Simulation summary

1. m-HfO2, pair made of W on the Hf site and Zr on the Hf site (W_{Hf}–Zr_{Hf}), charge +1, spin 1/2, about C1 symmetry, nucleus: Zr with 7 O at 2.04 to 2.29 Å, part of the defect, 3.45 Å from the atom with the most spin: HSE06 net spin on the atom (in its Voronoi cell) 0.001 electrons, net d spin on the atom (in its PAW sphere) 0.001 electrons